First-principles data

| Crystal | Space group | Case | Method | Remark | Result |
|---|---|---|---|---|---|
| Ba2InTe4 | P21/m | - | DFT (LDA) | doubtful: the k-points may have missed a band edge, or a crossing of bands | density of states within about 0.4 eV of the Fermi level 0.050 states/eV per atom |
| Te2As2S | C2/m, No. 12 | - | rVV10 | - | shear modulus (Hill average) 22.20 GPa; Young's modulus (Hill average) 55.70 GPa; Poisson's ratio (Hill average) 0.255 |
| La2Ni2Ga | Cmmm, No. 65 | (100) facet, slab thickness = 7.9 Å | optB88-vdW | doubtful: it includes the strain energy of another functional's geometry | surface energy 1.41 J/m2 |
| PtB | P-3m1, No. 164 | (10-10) facet, slab thickness = 13.3 Å | r²SCAN+SOC | - | computed band gap 0.00 eV |
| Ga7Te10 | R32, No. 155 | - | BEEF-vdW | - | computed widest gap near the Fermi level 0.943 eV; computed gap between filled and empty levels 0.943 eV |
| AuInTe2 | Pccm, No. 49 | 2D sheet, 4 ML | HISS | - | ionization energy 6.08 eV |
| Hf2Ti4In2C | I4/mmm, No. 139 | (101) facet, slab thickness = 19.6 Å | DFT-r2SCAN | - | density of states within about 0.2 eV of the Fermi level 0.911 states/eV per atom |
| SeS | P212121, No. 19 | antimony replacing selenium (site 2 of 2), on 1 of 16 sublattice sites | HSE06+D3(BJ) | doubtful: it includes the strain energy of another functional's geometry | substitution energy 0.37 eV |
| Li2AlPt3Pd6 | C2/m | - | PET-OMAD-S (machine-learned potential) | - | transverse speed of sound in a polycrystal 2.328 km/s; elastic Debye temperature 322.2 K |
| MgAg2In | Fm-3m, No. 225 | gold replacing silver, on 1 of 16 sublattice sites | DFT (LDA) | doubtful: it includes the strain energy of another functional's geometry | substitution energy -0.50 eV |
| Ba3SrCa2 | P4/mmm, No. 123 | (110) facet, slab thickness = 6.6 Å | WC | doubtful | work function 1.15 eV |
| Rh4NiSi2 | R-3m, No. 166 | (10-11) facet, slab thickness = 10.3 Å | DFT-PBEsol | - | net magnetic moment 0.12 μB/atom |
| Si8CGe7 | Pm, No. 6 | gallium replacing silicon (site 4 of 8), dopant: Ga, 12.5% | HSEsol | - | density of states within about 0.4 eV of the Fermi level 0.108 states/eV per atom |
| Ba2LaRuO6 | R-3, No. 148 | titanium replacing lanthanum, on 1 of 4 sublattice sites | optPBE-vdW | not the ground state; doubtful: it includes the strain energy of another functional's geometry | substitution energy 1.17 eV |
| HfZrVTe2Se4 | P1, No. 1 | - | r²SCAN+D3(BJ) | - | density 6.408 g/cm³; mean distance to the nearest neighbour 2.628 Å; lattice constant a 6.455 Å; lattice constant b 6.460 Å; lattice constant c 7.311 Å; mean distance from Te to its 3 nearest neighbours 2.844 Å |
| alpha-SnO | P4/nmm, No. 129 | phosphorus replacing tin, on 1 of 16 sublattice sites | mBEEF | doubtful: it includes the strain energy of another functional's geometry | substitution energy 1.10 eV |